Computed values

tetragonal HfO2, (100) surface plane, 19.5-Å-thick slab; HSE06@PBE (remark: doubtful: the k-points may have missed a band edge, or a crossing of bands); computed Eg 5.45 eV [lab value: bulk HfO2 (phase not stated): band gap = 5.8 eV (approximate value)]
CoNiGe2 (Pmc21), (010) surface plane, 5.9-Å-thick slab; PBEsol; computed Eg 0.00 eV
AlB3N2P2 (Imm2); PBE+D3; computed Eg 0.96 eV
InGaAsSb (R3m), (11-20) surface plane, 4.4-Å-thick slab; LDA; computed Eg 1.31 eV
CoZn (P6/mmm), (10-10) surface plane, 15.5-Å-thick slab; revPBE; computed Eg 0.00 eV
Li2AlGaC2 (P-4m2); GW (G0W0 from PBE); computed Eg 1.44 eV
Cd3SSeTe (Imm2); PBE0@PBE; computed Eg 1.81 eV
InCl, (001) film, about 9 Å thick, with Li for the outermost In; HSE06; computed Eg 3.18 eV